We ran r²SCAN on a Br substitutional on Se (Br$_{\mathrm{Se}}$) (site 1 of 2) in orthorhombic Cu$_{3}$PS$_{2}$Se$_{2}$ (Pmn2$_{1}$) (1/8 substitution) and found that its lattice parameter along the a axis is 7.336 Å, its cell parameter along the b axis is 6.676 Å, its c-axis lattice parameter is 6.215 Å, its average of the 4 shortest interatomic distances from the doping site is 2.598 Å and its per-atom volume change ΔV/V$_{0}$ is 1.698 %.